Task: estimate the PET-OMat-S (machine-learned potential) result for rhombohedral ruthenium cobalt nickel silicide RuCoNi₂Si₈ (space group R3̄m, #166).
Answer: volume 13.6 Å³ per atom

Task: estimate the PET-OMat-S (machine-learned potential) result for a (110) slab of tetragonal Ta₂Nb₃CN₄ (space group I4/mmm, #139) (slab thickness = 6.6 Å).
Answer: surface energy 1.08 J/m²

Q: What does DFT (PBE) give for a niobium substitutional on titanium in orthorhombic TiSiO₄ (space group Cmmm, #65) (1/4 substitution) (remark: doubtful: the moment doesn't fit the electron count, so bands are partly filled on this k-mesh)?
A: The net spin moment of the cell is 0.601 μB and the largest spin moment on one atom is 0.184 μB.

Q: What does DFT (PBEsol) give for a neutral arsenic-site vacancy (site 1 of 2) in monoclinic Ga₅P₂As₃ (space group Cm, #8) (30-atom supercell) (remark: doubtful: the moment doesn't fit the electron count, so bands are partly filled on this k-mesh)?
A: The net spin moment of the cell is 0.698 μB and the largest spin moment on one atom is 0.089 μB.

Task: estimate the WC result for tetragonal zinc indium gallium telluride ZnInGaTe₄ (space group I4̄, #82).
Answer: hole mass (harmonic mean over directions) 0.181 m_e

Q: What does DFT (PBEsol) give for a (101̄0) slab of hexagonal intermetallic YGaPb (space group P6̄2m, #189) (slab thickness = 19.9 Å)?
A: The work function is 3.51 eV.

Task: estimate the DFT (PBEsol) result for cubic Cu₈O₂SeS (space group F4̄3m, #216) (remark: doubtful: the cell and its end members may not have kept one structure).
Answer: energy of mixing from Cu4OS and Cu4OSe in the P-43m structure 8.563 meV/atom

Q: What does DFT (PBE) give for neutral lead on the calcium site in cubic calcium lead fluoride Ca₃PbF₈ (space group Pm3̄m, #221) (24-atom cell, chemical potentials of the pure elements)?
A: The formation energy is 4.78 eV.